Q: What does optB88-vdW//rev-vdW-DF2 give for cyclo[CCHCHCHCH]* + O* → cyclo[CCCHCHCH]* + OH* on Rh(211) (remark: the same calculation in rev-vdW-DF2 missed its lab check)?
A: The activation energy Ea (reference: reactants adsorbed separately) is 1.57 eV.